First-principles data

Task: estimate the ωB97M-V/SMD//B3LYP-D4 result for the second transition state in the aqueous cleavage of the Si-H bond of Si(GeH3)3-H (a cluster model of SiGe) by HF (3 further explicit waters, etchant at 1 mol/L, associative path; at this point: Si-H breaks and H transfer).
Answer: WBI of the Si–H bond to the leaving group 0.38, IAO charge on the central Si atom 0.56 e and leaving H atom charge (IAO) -0.31 e

Task: estimate the LAK on r²SCAN geometries result for an In atom (neighbours O at 2.06, 2.12, 2.15, 2.17, 2.17 and 2.27 Å; nearest metal In at 3.11 Å; 3.91 Å from the defect) at an O vacancy (charge +1; the missing O was bonded to 1 In and 3 Zn; nearest metals Zn at 1.8 Å, In at 2.0 Å, Zn at 2.5 Å, Zn at 2.8 Å and Zn at 3.7 Å) in a-In–Ga–Zn–O with cation ratio In:Ga:Zn = 5:1:6 (remark: a learned potential made the glass; it may ionize in a larger cell; this form is never the stable one in HSE06).
Answer: s-projected atomic spin population (PAW sphere) 0.001 electrons, atomic p spin population (PAW sphere) 0.001 electrons and d-orbital spin population in the atom's PAW sphere 0.001 electrons

Task: estimate the r²SCAN+rVV10 result for the 12-formula-unit anatase TiO2 cell containing 2 Y_Ti and 1 oxygen vacancy (V_O) (most favorable arrangement found, P1 symmetry, no external stress, a ≤ b in the ideal anatase frame) (remark: not checked against measurements; the cell is polar, so this may be a frozen ferroelectric's response; includes local shifts around the defects).
Answer: ionic polarisation using formal charges 1.5 μC cm⁻²

Q: What does transition-state theory on ωB97M(2)//PBE0-D3(BJ) give for the gas-phase reaction V(NHMe)4 → VH(NHMe)3 + HN=CH2 (remark: not checked against measurements; the saddle lies below the separated products)?
A: The log10 of the high-pressure-limit rate constant in s⁻¹ at 200 °C is -6.7, the log10 of the high-pressure-limit rate constant in s⁻¹ at 300 °C is -3.2 and the log10 of the high-pressure-limit rate constant in s⁻¹ at 400 °C is -0.7.

Task: estimate the transition-state theory on rev-vdW-DF2//r²SCAN+rVV10 result for the reaction Ru(tmm)(CO)3 → Ru(tmm)(CO)2* + CO* (Ru(tmm)(CO)3 = tricarbonyl(trimethylenemethane)ruthenium) at a full inhibitor layer of ethanol (bound by EtOH → C2H5O* + ½ H2; 4.7 per nm²), less one molecule per cell, on clean Cu(111) surface (1.48 nm² supercell, gas pressure 10 Pa) (remark: not checked against measurements; from a constrained structure, not a true saddle; the inhibitors move aside, over an unknown barrier; the top may be a constrained point on the way into the layer; with estimated vibrations).
Answer: activation energy for reaction out of the adsorbed state from the Arrhenius equation at 250 °C 1.32 eV, base-10 logarithm of the unimolecular rate constant from the adsorbed state in s⁻¹ at 250 °C 0.8, log10 kr (reverse reaction, kr in s⁻¹) at 250 °C 3.9 and log10 of the site-normalized forward reaction rate in s⁻¹ at 250 °C, treating the reaction as irreversible -9.2

Q: What does HISS give for F on O's site in amorphous InGaZnO4 of low density (5.24 g/cm³) (at an O site originally bonded to Ga at 1.81 Å, Ga at 1.85 Å, Zn at 2.01 Å) (remark: a learned potential made the glass; not checked against measurements; one site in one model; may include the glass's own relaxation; the ion has left its site, so it's more like an interstitial near a neutral vacancy)?
A: The (+1/−1) defect level below the bottom of the conduction band is -0.26 eV.

Q: What does ωB97M-V//ωB97X-D3(BJ) give for the gas-phase ion-pair formation e⁻ + n-C3F7OCF=CF2 → CF3CF2CFOCFCF2⁺ + F⁻ + e⁻ (parent molecule: perfluoro(propyl vinyl ether)) (remark: not checked against measurements)?
A: The thermochemical threshold at 0 K is 9.90 eV.

Task: estimate the PBEsol result for the band of the N-C stretch of CH3 bonded to N (mixed with the C-C stretch of CH3 bonded to C; 3 modes per cell) at the reacting site after the step Si-H* + Hf(NEtMe)4 → Si-Hf(NEtMe)3* + HNEtMe on (111) face of silicon with one hydrogen atom chemisorbed on each outermost atom (1.2 nm² per periodic cell) (remark: not checked against measurements; the product may have lower forms; rough, from few k-points).
Answer: IR intensity per cell summed over both in-plane directions 190 km/mol

Q: What does scalar-relativistic r²SCAN give for an isolated pair of neutral Ni and Kr atoms (lowest electronic state found)?
A: The gap from the lowest to the next electron configuration found with the atoms 0.3 Å apart is 0.03 eV, the gap from the lowest to the next electron configuration found with the atoms 0.4 Å apart is 0.22 eV, the gap from the lowest to the next electron configuration found with the atoms 0.45 Å apart is 0.29 eV, the gap from the lowest to the next electron configuration found with the atoms 0.5 Å apart is 0.49 eV, the gap from the lowest to the next electron configuration found with the atoms 0.6 Å apart is 0.51 eV and the gap from the lowest to the next electron configuration found with the atoms 1.8 Å apart is 0.68 eV.

Q: What does r²SCAN give for a B_O center in α-beryllium oxide (remark: the spin is unsure)?
A: The no. of unpaired e⁻ (charge -2) is 1 and the no. of unpaired e⁻ (charge -3) is 0.0.

Task: estimate the HSE06 result for oxygen-vacancy–hydrogen complex near the interface of an amorphous Al2O3 film on amorphous InGaZnO4 (0.2 Å deep in a-InGaZnO4, measured from interface 1) (remark: one site in one model; the passivant doesn't stay bonded at the defect; its depth differs with its charge).
Answer: integrated spin density in charge state +2 1 μB, distance from the H atom to its nearest bonded neighbor, O, in the +2 charge state 0.972 Å, net atomic charge on the H atom from IAO population analysis, charge state +2 0.40 e and maximum on-site spin moment from Hirshfeld partitioning, on Ga, charge state +2 0.47 μB

Q: What does RPBE on rescaled r²SCAN geometries give for the N–vacancy complex in Al (aluminum) [Fm-3m, no. 225] (vacancies in thermal equilibrium, NH3 and H2 partial pressures of 1 bar each, neglecting compound formation) (remark: not checked against measurements; a site further from the vacancy may bind it more)?
A: The log10 of the nitrogen solubility (atoms per host atom) at 100 °C is -8.0 and the log10 of the nitrogen solubility (atoms per host atom) at 400 °C is -3.3.

Q: What does PW6B95-D3(BJ)//ωB97X-D3(BJ) give for an intermediate of the gas-phase ligand exchange Ni(CH2CHCH2)Cp + AlH3 → NiH(CH2CHCH2) + AlH2Cp (S = 0, new bonds formed and old bonds not yet broken) (remark: not checked against measurements)?
A: The enthalpy minus the summed enthalpies of the isolated reactants, all at 298 K is -81.9 kJ/mol.

Task: estimate the DD-RSH-CAM result for a P_O center in corundum (alumina) (remark: the host's gap may be too wide; this method missed its lab check).
Answer: (+5/+4) defect level above the top of the valence band 3.43 eV, (+5/+4) defect level below the bottom of the conduction band 6.55 eV, (+4/+3) defect level above the top of the valence band 4.17 eV, (+4/+3) defect level below the bottom of the conduction band 5.81 eV, (+3/+1) defect level above the top of the valence band 4.91 eV and (+3/+1) defect level below the bottom of the conduction band 5.07 eV

Task: estimate the RPBE on PBEsol geometries result for antimony replacing molybdenum at the pure screw (1/2)⟨111⟩ dislocation in Mo (molybdenum) [Im-3m, no. 229] (slip vector 1/2⟨111⟩, line sense along ⟨111⟩, one defect per 8.1 Å of dislocation length) (remark: the same calculation in r2SCAN missed its lab check in other metals).
Answer: segregation energy to the dislocation, sign chosen so that positive means attraction 0.67 eV

Task: estimate the ωB97M-V//r²SCAN+rVV10 result for the ligand transfer F* + Sn(acac)2 → acac* + SnF(acac), which hands acac to a top Zn atom (originally bonded to 4 F and 1 O) on F-terminated wurtzite ZnO(10-10) with 11.9 F/nm² (1.34 nm² slab cell) (remark: r2SCAN+rVV10 missed its lab check on barriers; a higher saddle may lie on the way; a lower path may exist; the barrier may be largely the molecule's release from another site; the product has a lower form; the saddle may be that of another motion; the surface is metastable, as it has a lower form).
Answer: Ea,overall (largest rise from any state to a later one, incl. desorption) 1.97 eV

Task: estimate the PBEsol + harmonic transition-state theory on rescaled r²SCAN geometries and vibrations result for H migration by the interstitial mechanism in Ru [P63/mmc] (no tunneling, in the fastest direction, along [001]) (remark: the same calculation in r2SCAN missed its lab check on activation energies).
Answer: log10 of the diffusion coefficient in m²/s at 100 °C -14.9, log10 of the diffusion coefficient in m²/s at 400 °C -11.0, log10 of the diffusion coefficient in m²/s at 800 °C -9.2, effective activation energy of diffusivity, −kB d(ln D)/d(1/T), at 400 °C 0.63 eV and log₁₀ of the diffusivity prefactor in m²/s at 400 °C -6.2

Q: What does PBEsol on HSE06 geometries give for Ti on Hf's site in HfZrO4 [Pc] (polar orthorhombic phase, Hf and Zr in alternate (001) planes, charge -1, spin 1/2, about C1 symmetry, nucleus: O with 1 Ti at 2.03 Å and 2 Zr at 2.03 to 2.15 Å, 2.03 Å from the atom with the most spin)?
A: The ¹⁷O isotropic hyperfine coupling constant is 2.70 MHz, the ¹⁷O anisotropic hfi parameter (A∥ − a)/2 is -0.65 MHz, the quadrupolar coupling constant χ of oxygen-17 is 1.27 MHz and the Voronoi spin population of the atom is -0.003 electrons.

Q: What does B2GP-PLYP-D3(BJ)//ωB97X-D3(BJ) give for the fragmentation of gaseous TiO(OH) into TiO and OH⁻ upon electron capture (remark: not checked against measurements)?
A: The thermochemical threshold at 0 K is 2.82 eV.

Q: What does r²SCAN give for a Si dangling bond (backed by three Si) with added H near the interface of nitrided SiO2 on Si(001) (1.4 Å deep in Si, measured from interface 1) (remark: one site in one model; shallow levels aren't counted; a lower structure may be missing)?
A: The charge state stable for all Fermi levels in the Si band gap is 0.00 e.

Q: What does HSE06 give for a P_Si center in HfSiO4 (hafnium silicate) [I4_1/amd, no. 141] (spin state with total moment 1 μB for defect charge -4 and 0 μB for defect charge -5) (remark: it has rearranged away from the named sites; one charge is never the lowest (negative U); an unsure charge correction; such values missed their lab check)?
A: The Franck–Condon shift dFC in charge state -4, from the geometry of charge state -5 is 1.92 eV and the Franck–Condon shift dFC in charge state -5, from the geometry of charge state -4 is 1.78 eV.

Q: What does PBE0-D3(BJ)//ωB97X-D3(BJ) give for the gas-phase dissociative ionization e⁻ + Ir(C5Me5)(C2H4)2 → Ir(C2H4)2⁺ + C5Me5 + 2 e⁻ (remark: not checked against measurements; a ground state's spin is unsure)?
A: The thermochemical threshold at 0 K is 11.26 eV.

Q: What does HSE06 give for a Sn_As center in CuAu-I GaAlAs2 (ordered alloy) (remark: a lower state may be missing; a further charge may be stable; not checked against measurements)?
A: The most positive stable charge state is 0.00 e and the lowest value of q among the stable charge states is -1 e.

Q: What does r²SCAN give for the Si_Hf-Sn_Hf complex in monoclinic hafnium oxide [P2_1/c, no. 14] (defect charge of 0)?
A: The Bader partial charge q on one oxygen atom lying 2.9 Å from the defect center is -1.48 e, the Bader partial charge q on one oxygen atom lying 3.0 Å from the defect center is -1.30 e, the Bader partial charge q on one hafnium atom lying 3.1 Å from the defect center is 2.64 e, the Bader partial charge q on one oxygen atom lying 3.3 Å from the defect center is -1.29 e, the Bader partial charge q on one oxygen atom lying 3.6 Å from the defect center is -1.35 e and the Bader partial charge q on one oxygen atom lying 3.7 Å from the defect center is -1.28 e.

Q: What does HSE06+rVV10 on r²SCAN+rVV10 geometries give for one Cr atom on defect-free freestanding single-layer 1T-ZrS2 (remark: the same calculation in r2SCAN+rVV10 missed its lab check; may not be converged)?
A: The ETS − E_free atom for penetration through the sheet is 0.86 eV.

Q: What does r²SCAN+rVV10 give for the etch step *WOCl + *Cl → WOCl2(g) (the W is an adatom, and takes Cl from the terrace) on W(110) + 3.5 Cl nm⁻² (terrace) (1.13 nm² slab cell)?
A: The ZPE correction to Ea is -0.02 eV.

Task: estimate the LAK on r²SCAN geometries result for an H atom (neighbours Ga at 1.82 Å (which has 4 O), In at 1.88 Å (5 O); nearest O at 2.37 and 2.42 Å; H at 1.58 Å) at an O vacancy holding two H (charge +2; as one H on metal and a hydroxyl; the missing O was bonded to 1 In and 3 Zn; nearest metals Zn at 1.7 Å, Zn at 2.2 Å, Zn at 2.2 Å, In at 2.5 Å and Zn at 3.0 Å) in a-In–Ga–Zn–O with cation ratio In:Ga:Zn = 2:1:3 (remark: such values missed their lab check, which had only other elements; a learned potential made the glass).
Answer: ²H quadrupolar coupling constant (C_Q) 0.068 MHz and asymmetry parameter of the nuclear quadrupole interaction 0.26

Task: estimate the HSE06 on r²SCAN geometries result for an O atom (neighbours Zn at 1.85 Å (which has 3 O), Zn at 1.90 Å (4 O), Zn at 1.94 Å (4 O); 2.81 Å from the defect) at an O vacancy (charge 0; the missing O was bonded to 1 In, 1 Ga and 1 Zn; nearest metals Ga at 1.7 Å, In at 1.8 Å, Zn at 2.5 Å, Zn at 3.3 Å and Zn at 3.5 Å) in amorphous In-Ga-Zn oxide (In:Ga:Zn = 1:3:6) (remark: such values missed their lab check; a learned potential made the glass).
Answer: C_Q (e²qQ/h) of ¹⁷O 4.57 MHz and asymmetry parameter of the nuclear quadrupole interaction 0.57

Q: What does ωB97M-V//ωB97X-D3(BJ) give for gaseous Mn(CO)3⁻ (triplet, anion of: tricarbonylmanganese) (remark: a ground state's spin is unsure; spin-contaminated)?
A: The electronic energy of the quintet relative to the triplet is 0.09 eV.

Q: What does optB88-vdW//rev-vdW-DF2 give for the elementary step CH2OH* + * → CH2* + OH* on Ir(111) (remark: the same calculation in rev-vdW-DF2 missed its lab check; further bonds break past the saddle)?
A: The activation barrier relative to the adsorbed reactant is 0.71 eV.

Q: What does r²SCAN+rVV10 give for the reaction [C4H7O2]* + Ru(tmm)(CO)3 → [C4H7O2]Ru(tmm)(CO)2* + CO (Ru(tmm)(CO)3 = tricarbonyl(trimethylenemethane)ruthenium) at a full inhibitor layer of butanoic acid (bound by nPrCOOH + OH* → C4H7O2* + H2O; 3.4 per nm²) on OH-terminated amorphous SiO2 (4.1 OH nm⁻²) (in-plane cell area 1.45 nm²) (remark: not checked against measurements; an unconfirmed saddle; one patch of a glass that a learned potential made; the slab has a lower form)?
A: The ETS − E(separated reactants) is 1.35 eV and the transition-state energy relative to the adsorbed state is 2.05 eV.

Task: estimate the PBEsol result for antipolar orthorhombic (Pbca) Hf0.5Zr0.5O2 with La on 6.25% of the cation sites, Si on 3.12% of the cation sites and compensating vacancies on 1.56% of the O sites (stress-free, one quasi-random Zr15Hf14La2SiO63 cell) (remark: not checked against measurements).
Answer: shortest pseudocubic lattice parameter 5.034 Å, median of the three pseudocubic lattice parameters 5.103 Å and maximum pseudocubic lattice parameter 5.237 Å